First-principles data

According to r²SCAN, an O atom (bonded to 4 In; 2.70 Å from the defect) at an O vacancy holding one H (charge -1; as H on metal; the missing O was bonded to 3 In and 1 Zn; nearest metals In at 1.8 Å, In at 2.3 Å, Zn at 2.7 Å, In at 3.7 Å and In at 3.8 Å) in amorphous InZnO_x (In/Zn = 2/1) (remark: not checked against measurements; a learned potential made the glass; it may ionize in a larger cell; metals trap two of the electrons, and in HSE06 such forms are almost never as stable as charge +1; without the cell's charged background, about 0.2 eV higher per unit of positive charge; with the core hole its sign may differ) has an O 1s BE shift (initial state only) vs. mean O BE of the defect-free film of 0.17 eV and an O 1s BE shift (initial state only, same atom, defective minus pristine) of 0.23 eV.
At the r²SCAN level, an O atom (bonded to 3 Ga; 2.43 Å from the defect) at interstitial H (charge -1; as H on metal; nearest metals Ga at 1.6 Å, Ga at 1.6 Å, Ga at 2.5 Å, Ga at 3.1 Å and Ga at 3.3 Å) in amorphous In-Ga-Zn oxide (In:Ga:Zn = 1:4:1) (remark: not checked against measurements; a learned potential made the glass; usually not the lowest form at this charge; includes a lasting rearrangement of the glass; without the cell's charged background, about 0.2 eV higher per unit of positive charge; with the core hole its sign may differ) shows an O 1s BE shift (initial state only) vs. mean O BE of the defect-free film of -0.23 eV and an O 1s BE shift (initial state only, same atom, defective minus pristine) of -0.24 eV.
According to r²SCAN, an O atom (bonded to 3 Ga and 1 Zn; 3.74 Å from the defect) at interstitial H (charge -1; as H on metal; nearest metals Zn at 1.7 Å, Ga at 1.7 Å, Zn at 2.5 Å, Ga at 2.9 Å and Ga at 3.1 Å) in amorphous GaZnO_x (Ga/Zn = 5/1) (remark: not checked against measurements; a learned potential made the glass; usually not the lowest form at this charge; without the cell's charged background, about 0.2 eV higher per unit of positive charge; with the core hole its sign may differ) has an O 1s BE shift (initial state only) vs. mean O BE of the defect-free film of 0.13 eV and an O 1s BE shift (initial state only, same atom, defective minus pristine) of -0.29 eV.
At the r²SCAN level, an O atom (bonded to 3 Ga; 2.69 Å from the defect) at an O vacancy holding one H (charge +1; as H on metal; the missing O was bonded to 4 Ga; nearest metals Ga at 1.9 Å, Ga at 2.2 Å, Ga at 2.3 Å, Ga at 2.5 Å and Ga at 3.3 Å) in amorphous InGaO_x (In/Ga = 1/5) (remark: not checked against measurements; a learned potential made the glass; without the cell's charged background, about 0.2 eV higher per unit of positive charge; with the core hole its sign may differ) shows an O 1s BE shift (initial state only) vs. mean O BE of the defect-free film of 0.70 eV and an O 1s BE shift (initial state only, same atom, defective minus pristine) of -0.09 eV.
According to r²SCAN, an O atom (bonded to 4 In; 3.34 Å from the defect) at an O vacancy with one H 4.0 Å away (charge -1; as H on metal; the missing O was bonded to 4 In; the metals nearest to the vacant site are In at 1.7 Å, In at 1.9 Å, In at 2.0 Å, Zn at 3.7 Å and Ga at 3.8 Å) in amorphous In-Ga-Zn oxide (In:Ga:Zn = 4:1:1) (remark: not checked against measurements; a learned potential made the glass; metals trap two of the electrons, and in HSE06 such forms are almost never as stable as charge +1; without the cell's charged background, about 0.2 eV higher per unit of positive charge; with the core hole its sign may differ) has an O 1s BE shift (initial state only) vs. mean O BE of the defect-free film of 0.42 eV and an O 1s BE shift (initial state only, same atom, defective minus pristine) of 0.01 eV.
According to r²SCAN, an O atom (bonded to 3 Ga; 2.67 Å from the defect) at interstitial H (charge -1; as H on metal; nearest metals Zn at 1.6 Å, Ga at 1.9 Å, Ga at 2.9 Å, Ga at 2.9 Å and Ga at 3.0 Å) in amorphous GaZnO_x (Ga/Zn = 2/1) (remark: not checked against measurements; a learned potential made the glass; usually not the lowest form at this charge; without the cell's charged background, about 0.2 eV higher per unit of positive charge; with the core hole its sign may differ) has an O 1s BE shift (initial state only) vs. mean O BE of the defect-free film of 0.32 eV and an O 1s BE shift (initial state only, same atom, defective minus pristine) of -0.16 eV.
At the r²SCAN level, an O atom (bonded to 2 In and 1 Ga; 3.70 Å from the defect) at interstitial H (charge -1; as H on metal; nearest metals In at 1.8 Å, Zn at 2.4 Å, Zn at 2.5 Å, In at 2.8 Å and Zn at 3.0 Å) in a-In–Ga–Zn–O with cation ratio In:Ga:Zn = 2:1:3 (remark: not checked against measurements; a learned potential made the glass; usually not the lowest form at this charge; without the cell's charged background, about 0.2 eV higher per unit of positive charge; with the core hole its sign may differ) shows an O 1s BE shift (initial state only) vs. mean O BE of the defect-free film of 0.23 eV and an O 1s BE shift (initial state only, same atom, defective minus pristine) of 0.16 eV.
According to r²SCAN, an O atom (bonded to 1 In and 2 Ga; 3.44 Å from the defect) at interstitial H (charge -1; as a hydroxyl; nearest metals Ga at 2.4 Å, Zn at 2.4 Å, In at 2.5 Å, In at 2.8 Å and Ga at 3.3 Å) in melt-quenched amorphous InGaZnO₄ (quench rate 3 K/ps) (remark: not checked against measurements; a learned potential made the glass; it may ionize in a larger cell; metals trap two of the electrons, and in HSE06 such forms are almost never as stable as charge +1; includes a lasting rearrangement of the glass; without the cell's charged background, about 0.2 eV higher per unit of positive charge; with the core hole its sign may differ) has an O 1s BE shift (initial state only) vs. mean O BE of the defect-free film of -0.01 eV and an O 1s BE shift (initial state only, same atom, defective minus pristine) of -0.29 eV.